HgInUBr6 in No. 163; r2SCAN+U; distance to the next valence band of its spin: 0.00 eV
LiCmO2 in No. 14; r²SCAN; distance to the next valence band of its spin: 0.00 eV
RbCaCoBr5 in No. 15; r2SCAN+U+rVV10; distance to the next valence band of its spin: 0.00 eV
Eu2CuO4 in I4/mmm; r²SCAN; distance to the next valence band of its spin: 0.00 eV
Cu6IO8Br in Fm-3m; r²SCAN; distance to the next valence band of its spin: 0.08 eV
KNaRuF6 in No. 163; r²SCAN; distance to the next valence band of its spin: 0.00 eV; distance to the valence top of the other spin: 0.72 eV
In4Ti3Br12 in No. 8; r2SCAN+U+rVV10; distance to the next valence band of its spin: 0.02 eV
Cu2Ti3Nb(PO4)6 in R3; r2SCAN+U; distance to the next valence band of its spin: 0.08 eV; distance to the valence top of the other spin: 0.14 eV
Fe2SnBr8 in No. 12; r2SCAN+U+rVV10; distance to the next valence band of its spin: 0.71 eV
molybdenum tetrachloride in No. 162; r2SCAN+U+rVV10; distance to the next valence band of its spin: 0.00 eV
BaCoRuO6 in P312; r2SCAN+U; distance to the next valence band of its spin: 0.17 eV
CoSn(PO4)2 in P21/m; r2SCAN+U; distance to the next valence band of its spin: 0.08 eV